Calculated properties

r2SCAN+rVV10 gives rock-salt AlN co-doped with 8.33 at.% Zn and 8.33 at.% Hf (cation basis) (stress-free, Al40Zn4Hf4N48 SQS supercell, one configuration) a volume per cation site of 17.49 Å^3.
CCSD(T)//ωB97X-D3(BJ) gives PtBr(CO)⁺ formation from gas-phase PtBr2(CO) (e⁻ + PtBr2(CO) → PtBr(CO)⁺ + Br + 2e⁻) (remark: not checked against measurements) a 0 K thermochemical limit for the reaction of 11.69 eV.
DD-PBE0 on HSE06 geometries gives substitutional S on the N site (SN) in β-N4Si3 (charge -2, spin 1/2, on the N site with 3 Si at a mean 1.74 Å, about C1 symmetry, nucleus: N with 3 Si at 1.71 to 1.80 Å, 1.8 Å from the atom with the most spin) (remark: this charge is never the stable one) a ¹⁴N Fermi contact hyperfine constant of 44.5 MHz, a ¹⁴N dipolar HFCC A_dip (A∥ = A_iso + 2A_dip) of 3.04 MHz, a quadrupolar coupling constant CQ for nitrogen-14 of -2.38 MHz and an atomic spin population (Voronoi partitioning) of 0.076 electrons.
PBE0-D3(BJ)//ωB97X-D3(BJ) predicts that gaseous Rh(Me-amd)(C2H4) (name: (N,N'-dimethylacetamidinato)(ethylene)rhodium) (remark: not checked against measurements) has a vertical ionization energy of 6.65 eV, an IP_ad of 6.35 eV, an AEA of 0.72 eV and a VDE of the anion of 1.40 eV.
a collision-limit estimate on ωB97M(2)//PBE0-D3(BJ) predicts that the gas-phase reaction Ru(iPr-amd)3 → Ru(iPr-amd)2 + iPr-amd (iPr-amd: N,N'-diisopropylacetamidinato) (remark: not checked against measurements) has a log10(k∞,max/s⁻¹) at 200 °C of -13.5, a log10(k∞,max/s⁻¹) at 300 °C of -7.1 and a log10(k∞,max/s⁻¹) at 400 °C of -2.7.
one-shot HSE06 on r2SCAN+rVV10 orbitals and geometries predicts that a free-standing (010) film of 8 cation layers cut from brookite (Pbca) TiO2 (indexed on a 9.2 × 5.4 × 5.1 Å cell, bare) (remark: not checked against measurements; the k-mesh can miss a band edge) has an average ionization potential of the two surfaces of 8.23 eV.
PBEsol + Boltzmann transport predicts that hcp Ru(11-20) under a thin melt-quenched Ta layer (26 atoms/nm² layer, averaged over 2 samples, 80 Å² surface cell) (remark: the same calculation in r2SCAN missed its lab check; a learned potential made the layer; so thin a layer can crystallize, which makes the result depend on the cell) has a fraction of drift momentum lost in surface scattering, 1 - p (0 if specular) of 0.525, a resistivity increase due to surface scattering times film thickness, per surface, for thick films, averaged over the direction of current flow of 4.06 μΩ cm nm, a surface-scattering contribution to the resistivity–thickness product per surface, thick-film limit, current along [0001] of 2.54 μΩ cm nm and a surface-scattering contribution to the resistivity–thickness product per surface, thick-film limit, current along [1-100] of 5.59 μΩ cm nm.
ωB97M-V/SMD//B3LYP-D4 gives the reaction NH2OH + Ge(OH)2(SiH3)2 → Ge(OH)2(ONH2)(SiH3) + SiH4 in aqueous solution (purely implicit solvation in pure water, undissociated molecules at 1 M) (remark: checked against only a few measurements) a ΔG_rxn at 25 °C of -34.9 kJ mol⁻¹ and a ΔE_elec of reaction of -29.3 kJ mol⁻¹.